{"compound": "CuSrGe", "space_group": "No. 194", "method": "r2SCAN+SOC", "density of states within about 0.4 eV of the Fermi energy [states/eV per atom]": 0.638}